Simulation summary

PtF$_{6}$ on PtSi(011) (axes b < a < c), Si termination, precovered with 5.7 I per nm², periodic surface cell of 1.58 square nanometres | rev-vdW-DF2 (remark: the surface itself rearranges; includes a transfer of charge that depends on the cell, and is probably overstated; an adsorbed state may be short-lived; only a state on top of the layer, and a chemisorbed one may have been missed) | maximum Pt-F bond length within the adsorbate 1.97 Å